Simulation summary

1. low-density a-InGaZnO4 (ρ = 5.24 g/cm³), In atom (bonded to 6 O; 3.47 Å from the defect) at an O vacancy holding one H (charge +1; as H on metal; the missing O was bonded to 1 In, 1 Ga and 1 Zn; nearest metals Ga at 1.6 Å, Zn at 2.1 Å, In at 2.5 Å, Zn at 3.0 Å and In at 3.6 Å): HSE06 on r2SCAN geometries (remark: such values missed their lab check, which had only other elements; a learned potential made the glass) quadrupole coupling C_Q of ¹¹⁵In 204 MHz